| formula | space group | case | functional | remark | result |
|---|---|---|---|---|---|
| LuCeSn6 | P4/mmm | - | SevenNet-0 (machine-learned potential) | - | atomic volume 26 Å³/atom |
| Ta2Te5 | I4/mmm | - | MACE-MPA-0 (machine-learned potential) | without LO-TO splitting | highest-frequency Γ mode without LO–TO splitting 214 1/cm |
| rhombohedral Al4C3 | R-3m | +1.5% biaxial strain in the (0001) plane | DFT-PBEsol | - | static dielectric constant κ 18 |
| NbSe2 (niobium diselenide) | - | free-standing 2D crystal | DFT-PBE | - | frequency of the lowest Γ-point optical mode (negative values denote imaginary frequencies) 124.0 1/cm |